Relaxed structures from a DFT study of Be on Si's site at the 90° Shockley partial in Si (Fd-3m)

They can include metastable forms and reference structures, such as a clean host or a free molecule. Learned potentials proposed many of the starting structures, and made any amorphous part.

The defect in the dipole's cell (BeSi575), relaxed in r2SCAN:
576
Lattice="18.8602 -18.9094 0.0129 21.0645 18.9094 -0.0214 0 0 15.3992" pbc="T T T"
Si 19.634 -16.15 0.016
Si 21.823 -15.347 0.017
Si 15.054 -13.018 0.012
Si 21.736 -12.989 0.013
Si 17.278 -12.214 0.013
Si 23.922 -12.156 0.012
Si 10.546 -9.877 0.014
Si 17.256 -9.846 0.011
Si 23.903 -9.813 0.008
Si 19.484 -9.056 0.01
Si 19.522 -6.694 0.011
Si 26.14 -6.684 0.001
Si 8.26 -5.885 0.009
Si 15.07 -5.901 0.005
Si 21.753 -5.9 0.008
Si 28.353 -5.91 0.024
Si 34.812 -3.65 -0.002
Si 28.417 -3.56 0.035
Si 15.171 -3.533 0.004
Si 21.865 -3.541 0.008
Si 3.678 -2.756 0.018
Si 17.446 -2.758 0.005
Si 24.102 -2.746 0.001
Si 17.745 -0.408 0.013
Si 1.076 0.396 0.026
Si 19.986 0.396 -0.005
Si 20.26 2.746 0.006
Si 33.981 2.664 0.002
Si 7.337 2.793 0.001
Si 13.742 2.895 0.016
Si 29.309 3.429 0.039
Si 22.509 3.543 0.006
Si 36.196 3.523 -0.001
Si 15.952 3.605 0.007
Si 29.348 5.826 0.024
Si 16.014 5.941 0.009
Si 22.615 5.902 0.004
Si 31.596 6.626 -0.001
Si 18.225 6.707 0.003
Si 24.858 6.679 0.007
Si 24.891 9.046 0.003
Si 11.642 9.069 -0.01
Si 18.249 9.053 0.005
Si 13.848 9.828 0.025
Si 20.456 9.847 -0.001
Si 27.126 9.828 0.014
Si 20.423 12.202 -0.003
Si 27.103 12.204 0
Si 16.027 12.929 -0.007
Si 22.631 12.994 -0.006
Si 22.535 15.353 -0.009
Si 18.107 16.129 -0.015
Si 30.616 -2.77 0.148
Si 3.343 -0.398 0.079
Si 7.628 0.429 0.071
Si 13.827 12.164 0.058
Si 13.35 0.612 0.263
Si 31.21 -0.504 0.653
Si 11.135 0.617 1.255
Si 33.364 -0.609 1.703
Si 11.722 -3.427 1.805
Si 10.576 2.869 1.759
Si 16.309 -16.154 1.935
Si 18.512 -15.351 1.94
Si 18.414 -12.993 1.936
Si 25.022 -12.956 1.922
Si 13.888 -12.264 1.936
Si 20.623 -12.2 1.935
Si 13.89 -9.87 1.929
Si 20.596 -9.843 1.932
Si 27.188 -9.813 1.907
Si 16.13 -9.067 1.938
Si 29.406 -9.087 1.926
Si 9.429 -9.047 1.941
Si 22.805 -9.041 1.934
Si 29.405 -6.765 1.933
Si 16.169 -6.689 1.94
Si 22.839 -6.69 1.932
Si 9.436 -6.641 1.929
Si 18.417 -5.909 1.937
Si 25.054 -5.904 1.926
Si 11.688 -5.828 1.868
Si 25.151 -3.552 1.929
Si 4.833 -3.534 1.947
Si 18.525 -3.544 1.94
Si 33.76 -2.899 1.941
Si 20.778 -2.752 1.93
Si 14.06 -2.703 1.908
Si 21.056 -0.4 1.914
Si 27.635 -0.421 1.893
Si 23.329 0.391 1.865
Si 37.676 0.393 1.895
Si 23.615 2.741 1.923
Si 4.071 2.762 1.932
Si 16.966 2.755 1.936
Si 32.716 3.368 1.925
Si 19.193 3.543 1.933
Si 25.902 3.495 1.924
Si 6.223 3.61 1.904
Si 12.71 3.731 1.921
Si 32.713 5.786 1.919
Si 19.296 5.898 1.929
Si 25.981 5.871 1.924
Si 12.732 6.039 1.93
Si 14.947 6.739 1.935
Si 21.519 6.696 1.928
Si 8.341 6.773 1.862
Si 28.263 9.03 1.938
Si 14.952 9.068 1.945
Si 21.555 9.056 1.927
Si 17.155 9.841 1.931
Si 23.779 9.846 1.925
Si 17.121 12.182 1.931
Si 23.755 12.211 1.923
Si 19.311 12.986 1.922
Si 25.979 13.009 1.925
Si 19.21 15.337 1.915
Si 21.395 16.143 1.912
Si 21.06 18.498 1.912
Si 31.593 -5.986 2.012
Si 27.367 -2.776 1.957
Si 7.057 -2.706 1.955
Si 14.532 -0.373 2.009
Si 4.475 0.415 1.998
Si 16.751 0.4 1.961
Si 30.366 2.642 2.025
Si 28.243 6.631 1.961
Si 31.573 -3.651 2.077
Si 6.789 -0.339 2.106
Si 29.838 0.325 2.334
Si 11.234 -0.341 3.463
Si 34.276 0.34 3.693
Si 9.465 3.685 3.694
Si 26.089 -9.066 3.839
Si 12.775 -9.035 3.846
Si 12.794 -6.634 3.824
Si 24.083 -2.755 3.849
Si 10.661 -2.649 3.753
Si 24.305 -0.401 3.827
Si 36.575 -0.418 3.792
Si 1.087 0.402 3.837
Si 26.523 0.373 3.779
Si 33.981 2.703 3.825
Si 13.683 2.784 3.828
Si 22.518 3.54 3.847
Si 36.204 3.529 3.833
Si 22.625 5.904 3.848
Si 9.447 6.011 3.764
Si 24.87 6.687 3.845
Si 24.908 9.062 3.846
Si 20.415 12.192 3.847
Si 27.146 12.255 3.846
Si 22.62 12.986 3.845
Si 22.518 15.342 3.838
Si 18.111 16.143 3.84
Si 19.639 -16.147 3.865
Si 21.826 -15.343 3.868
Si 15.061 -13.014 3.856
Si 21.729 -12.992 3.861
Si 17.284 -12.215 3.86
Si 23.922 -12.193 3.856
Si 10.547 -9.875 3.861
Si 17.262 -9.85 3.858
Si 23.889 -9.849 3.855
Si 19.488 -9.061 3.858
Si 19.525 -6.7 3.857
Si 26.096 -6.738 3.851
Si 28.311 -6.032 3.855
Si 15.057 -5.872 3.863
Si 21.75 -5.903 3.856
Si 8.323 -5.805 3.863
Si 28.335 -3.725 3.865
Si 34.824 -3.621 3.885
Si 15.132 -3.494 3.869
Si 21.857 -3.548 3.852
Si 8.311 -3.389 3.853
Si 3.654 -2.765 3.861
Si 17.428 -2.744 3.867
Si 3.324 -0.406 3.863
Si 17.729 -0.394 3.922
Si 13.432 0.425 3.902
Si 20.001 0.394 3.873
Si 20.27 2.746 3.856
Si 26.983 2.702 3.879
Si 7.291 2.894 3.856
Si 15.901 3.553 3.857
Si 29.351 5.823 3.915
Si 15.991 5.905 3.859
Si 31.604 6.629 3.852
Si 18.207 6.684 3.853
Si 11.64 6.776 3.852
Si 18.239 9.033 3.851
Si 11.637 9.097 3.858
Si 13.854 9.824 3.873
Si 20.445 9.836 3.851
Si 27.147 9.863 3.854
Si 13.839 12.151 3.901
Si 16.024 12.949 3.865
Si 30.468 -2.86 4.025
Si 29.319 3.426 3.974
Si 7.699 0.604 4.122
Si 29.906 -0.614 4.544
Si 9.904 0.608 5.123
Si 27.696 -0.608 5.533
Si 10.442 2.853 5.627
Si 11.713 -3.435 5.739
Si 33.419 -0.432 5.713
Si 37.705 0.396 5.707
Si 8.353 6.75 5.714
Si 21.105 18.509 5.744
Si 16.295 -16.156 5.785
Si 18.503 -15.358 5.791
Si 18.409 -12.999 5.789
Si 25.018 -12.943 5.796
Si 13.938 -12.209 5.782
Si 20.618 -12.208 5.788
Si 20.587 -9.852 5.786
Si 13.915 -9.833 5.77
Si 27.193 -9.826 5.76
Si 22.795 -9.059 5.78
Si 29.399 -9.061 5.794
Si 9.429 -9.049 5.788
Si 16.15 -9.049 5.781
Si 16.184 -6.682 5.778
Si 22.82 -6.712 5.783
Si 29.399 -6.739 5.802
Si 9.435 -6.648 5.785
Si 31.604 -5.999 5.841
Si 18.429 -5.906 5.782
Si 25.03 -5.94 5.777
Si 11.683 -5.833 5.763
Si 25.095 -3.605 5.78
Si 4.816 -3.549 5.779
Si 18.539 -3.547 5.781
Si 27.303 -2.891 5.771
Si 20.79 -2.751 5.781
Si 33.707 -2.796 5.782
Si 7.027 -2.708 5.77
Si 14.022 -2.696 5.818
Si 21.071 -0.401 5.792
Si 4.307 0.407 5.819
Si 16.596 0.405 5.848
Si 23.309 0.405 5.774
Si 16.953 2.749 5.785
Si 4.072 2.772 5.782
Si 23.598 2.755 5.781
Si 19.188 3.535 5.778
Si 25.87 3.531 5.779
Si 32.855 3.507 5.784
Si 6.23 3.63 5.8
Si 12.655 3.585 5.754
Si 12.7 5.932 5.762
Si 19.294 5.894 5.777
Si 25.969 5.897 5.779
Si 32.781 5.88 5.773
Si 14.913 6.698 5.782
Si 21.52 6.687 5.774
Si 28.223 6.671 5.806
Si 14.935 9.039 5.795
Si 21.554 9.047 5.773
Si 28.255 9.054 5.785
Si 17.146 9.81 5.776
Si 23.779 9.836 5.772
Si 17.126 12.15 5.772
Si 23.75 12.2 5.767
Si 19.308 12.984 5.77
Si 25.971 12.996 5.769
Si 19.221 15.341 5.764
Si 21.406 16.146 5.766
Si 31.581 -3.677 5.894
Si 6.52 -0.374 5.881
Si 14.271 -0.335 5.947
Si 30.63 2.683 5.882
Si 31.237 0.376 6.171
Si 9.811 -0.373 7.309
Si 26.777 0.341 7.544
Si 10.409 -2.682 7.596
Si 24.46 -0.406 7.643
Si 34.519 0.369 7.6
Si 9.461 3.677 7.587
Si 9.439 6.001 7.642
Si 19.633 -16.15 7.719
Si 21.822 -15.348 7.719
Si 15.067 -13 7.714
Si 21.734 -12.99 7.714
Si 17.289 -12.204 7.716
Si 23.919 -12.16 7.712
Si 10.549 -9.867 7.716
Si 17.262 -9.838 7.713
Si 23.899 -9.817 7.709
Si 12.785 -9.055 7.697
Si 19.488 -9.052 7.712
Si 26.107 -9.034 7.686
Si 12.816 -6.668 7.675
Si 19.524 -6.691 7.713
Si 26.132 -6.694 7.701
Si 8.26 -5.885 7.709
Si 15.073 -5.897 7.706
Si 21.753 -5.899 7.71
Si 28.344 -5.926 7.723
Si 28.392 -3.58 7.73
Si 34.816 -3.64 7.676
Si 8.186 -3.511 7.698
Si 15.173 -3.53 7.705
Si 21.862 -3.54 7.711
Si 3.68 -2.756 7.72
Si 17.449 -2.757 7.707
Si 24.097 -2.748 7.704
Si 17.748 -0.407 7.717
Si 36.726 -0.414 7.658
Si 1.075 0.396 7.733
Si 19.991 0.395 7.702
Si 20.26 2.746 7.707
Si 27.02 2.701 7.665
Si 34.009 2.703 7.713
Si 7.336 2.792 7.701
Si 13.742 2.895 7.716
Si 29.327 3.443 7.735
Si 22.508 3.542 7.706
Si 36.219 3.544 7.704
Si 15.951 3.606 7.706
Si 29.356 5.837 7.715
Si 16.013 5.942 7.708
Si 22.615 5.901 7.704
Si 31.607 6.641 7.698
Si 11.643 6.744 7.683
Si 18.225 6.705 7.702
Si 24.857 6.68 7.705
Si 18.249 9.05 7.703
Si 24.89 9.047 7.702
Si 11.642 9.068 7.691
Si 13.85 9.825 7.723
Si 20.456 9.847 7.698
Si 27.125 9.832 7.711
Si 20.424 12.202 7.695
Si 27.102 12.207 7.699
Si 16.026 12.935 7.685
Si 22.631 12.995 7.694
Si 22.537 15.354 7.692
Si 18.109 16.131 7.685
Si 3.342 -0.398 7.783
Si 7.625 0.428 7.769
Si 13.831 12.158 7.752
Si 30.606 -2.851 7.854
Si 13.35 0.612 7.963
Si 31.153 -0.607 8.348
Si 11.134 0.616 8.954
Si 33.35 -0.616 9.358
Si 11.721 -3.426 9.506
Si 10.575 2.868 9.459
Si 16.31 -16.155 9.645
Si 18.514 -15.35 9.645
Si 18.415 -12.993 9.64
Si 25.022 -12.955 9.623
Si 13.89 -12.261 9.638
Si 20.624 -12.199 9.638
Si 13.891 -9.868 9.63
Si 20.597 -9.842 9.634
Si 27.189 -9.813 9.608
Si 16.131 -9.066 9.639
Si 29.406 -9.086 9.628
Si 9.429 -9.047 9.643
Si 22.807 -9.039 9.635
Si 29.406 -6.763 9.635
Si 16.169 -6.688 9.642
Si 22.842 -6.688 9.635
Si 9.436 -6.64 9.63
Si 18.417 -5.908 9.639
Si 25.058 -5.901 9.627
Si 11.688 -5.827 9.569
Si 4.833 -3.534 9.648
Si 18.526 -3.543 9.643
Si 25.155 -3.55 9.631
Si 33.761 -2.906 9.617
Si 20.779 -2.751 9.634
Si 14.06 -2.703 9.609
Si 21.065 -0.4 9.622
Si 27.629 -0.417 9.582
Si 23.344 0.389 9.579
Si 37.687 0.394 9.622
Si 23.619 2.741 9.619
Si 4.072 2.762 9.634
Si 16.965 2.756 9.636
Si 32.724 3.377 9.63
Si 19.192 3.544 9.634
Si 25.907 3.494 9.613
Si 6.224 3.611 9.605
Si 12.709 3.731 9.621
Si 32.716 5.793 9.62
Si 19.296 5.898 9.629
Si 25.982 5.871 9.619
Si 12.732 6.039 9.63
Si 14.947 6.739 9.634
Si 21.52 6.696 9.628
Si 8.341 6.773 9.563
Si 28.262 9.032 9.634
Si 14.953 9.067 9.644
Si 21.555 9.055 9.626
Si 17.155 9.84 9.626
Si 23.779 9.846 9.625
Si 17.122 12.18 9.621
Si 23.755 12.211 9.622
Si 19.311 12.985 9.62
Si 25.979 13.009 9.625
Si 19.212 15.336 9.611
Si 21.397 16.142 9.615
Si 21.067 18.499 9.63
Si 31.602 -6.009 9.715
Si 27.373 -2.771 9.657
Si 7.058 -2.706 9.656
Si 14.531 -0.373 9.71
Si 4.476 0.415 9.7
Si 16.75 0.4 9.662
Si 30.371 2.664 9.718
Si 28.242 6.634 9.653
Si 31.586 -3.685 9.786
Si 6.79 -0.339 9.806
Si 29.825 0.356 9.993
Si 11.234 -0.342 11.162
Si 34.196 0.293 11.41
Si 9.466 3.685 11.395
Si 12.772 -9.041 11.547
Si 26.102 -9.047 11.54
Si 12.793 -6.638 11.525
Si 10.66 -2.65 11.454
Si 24.342 -0.403 11.54
Si 36.537 -0.432 11.497
Si 1.097 0.404 11.544
Si 26.576 0.371 11.502
Si 33.953 2.665 11.536
Si 13.684 2.784 11.527
Si 22.522 3.54 11.546
Si 36.182 3.51 11.537
Si 22.626 5.904 11.547
Si 9.448 6.011 11.464
Si 24.872 6.685 11.543
Si 18.238 9.035 11.549
Si 24.908 9.06 11.544
Si 20.415 12.191 11.546
Si 27.146 12.252 11.546
Si 22.621 12.984 11.545
Si 22.518 15.34 11.54
Si 18.111 16.139 11.537
Si 19.642 -16.146 11.569
Si 21.83 -15.339 11.57
Si 15.048 -13.03 11.559
Si 21.734 -12.986 11.562
Si 17.275 -12.224 11.562
Si 23.928 -12.184 11.557
Si 10.545 -9.881 11.564
Si 17.257 -9.857 11.559
Si 23.9 -9.837 11.556
Si 19.485 -9.063 11.559
Si 19.525 -6.702 11.558
Si 26.119 -6.711 11.552
Si 28.338 -5.991 11.557
Si 15.054 -5.875 11.564
Si 21.752 -5.903 11.558
Si 8.323 -5.806 11.563
Si 28.382 -3.667 11.568
Si 34.824 -3.635 11.565
Si 15.131 -3.496 11.57
Si 21.862 -3.547 11.555
Si 8.311 -3.39 11.554
Si 3.654 -2.766 11.563
Si 24.092 -2.754 11.553
Si 17.425 -2.744 11.568
Si 3.33 -0.406 11.569
Si 17.728 -0.394 11.622
Si 13.431 0.425 11.601
Si 20.002 0.394 11.575
Si 20.272 2.747 11.555
Si 26.983 2.712 11.571
Si 7.292 2.894 11.556
Si 15.901 3.554 11.557
Si 29.342 5.826 11.606
Si 15.991 5.906 11.559
Si 31.597 6.619 11.554
Si 18.207 6.685 11.552
Si 11.64 6.775 11.551
Si 11.638 9.096 11.558
Si 13.856 9.818 11.577
Si 20.445 9.835 11.55
Si 27.148 9.86 11.553
Si 13.842 12.142 11.609
Si 16.027 12.939 11.555
Si 30.532 -2.797 11.716
Si 29.306 3.429 11.673
Si 7.701 0.604 11.822
Si 30.104 -0.487 12.21
Si 9.905 0.608 12.823
Si 27.819 -0.564 13.256
Si 10.443 2.853 13.327
Si 11.711 -3.437 13.438
Si 33.257 -0.535 13.399
Si 37.687 0.387 13.398
Si 8.355 6.754 13.414
Si 21.096 18.507 13.44
Si 16.286 -16.164 13.484
Si 18.496 -15.361 13.49
Si 18.407 -13.001 13.488
Si 25.022 -12.94 13.495
Si 13.904 -12.252 13.483
Si 20.618 -12.207 13.488
Si 13.896 -9.862 13.47
Si 20.59 -9.849 13.486
Si 27.196 -9.82 13.46
Si 9.427 -9.054 13.489
Si 16.136 -9.068 13.481
Si 22.801 -9.051 13.48
Si 29.402 -9.056 13.492
Si 9.434 -6.65 13.485
Si 16.175 -6.694 13.478
Si 22.832 -6.702 13.482
Si 29.402 -6.73 13.503
Si 31.608 -5.991 13.544
Si 18.423 -5.913 13.481
Si 25.046 -5.92 13.477
Si 11.681 -5.836 13.463
Si 4.817 -3.551 13.479
Si 18.535 -3.552 13.48
Si 25.128 -3.58 13.48
Si 20.788 -2.753 13.48
Si 27.344 -2.844 13.476
Si 33.736 -2.833 13.479
Si 7.027 -2.709 13.47
Si 14.02 -2.697 13.518
Si 21.076 -0.403 13.491
Si 4.314 0.409 13.52
Si 16.592 0.406 13.546
Si 23.319 0.401 13.475
Si 16.954 2.749 13.484
Si 4.076 2.774 13.482
Si 23.599 2.752 13.48
Si 32.777 3.4 13.486
Si 19.189 3.537 13.477
Si 25.87 3.529 13.481
Si 6.233 3.633 13.499
Si 12.656 3.585 13.454
Si 32.736 5.813 13.475
Si 12.701 5.931 13.462
Si 19.294 5.896 13.476
Si 25.967 5.894 13.479
Si 14.914 6.696 13.484
Si 21.521 6.687 13.473
Si 28.223 6.663 13.508
Si 14.936 9.037 13.499
Si 21.554 9.048 13.473
Si 28.254 9.048 13.486
Si 17.146 9.811 13.476
Si 23.78 9.834 13.471
Si 17.124 12.151 13.472
Si 23.751 12.199 13.467
Si 19.308 12.981 13.47
Si 25.972 12.994 13.469
Si 19.214 15.336 13.463
Si 21.402 16.145 13.464
Si 31.578 -3.663 13.602
Si 6.524 -0.374 13.582
Si 14.268 -0.335 13.646
Si 30.495 2.542 13.575
Be 31.237 0.421 13.972
Si 9.813 -0.373 15.009
Si 26.802 0.344 15.247
Si 10.409 -2.682 15.295
Si 24.474 -0.406 15.342
Si 36.684 -0.426 15.333
Si 34.443 0.323 15.262
Si 9.462 3.678 15.286
Si 9.439 6.002 15.34
Si 12.78 -9.062 15.396
Si 26.111 -9.026 15.385
Si 12.814 -6.673 15.373
Si 8.185 -3.511 15.397
Si 27.008 2.705 15.379
Si 11.644 6.744 15.381
